We ran DFT (r2SCAN) on D019 Co3Pt (P63/mmc, hexagonal) and found that its shear modulus is 97 GPa and its Young's modulus is 255 GPa.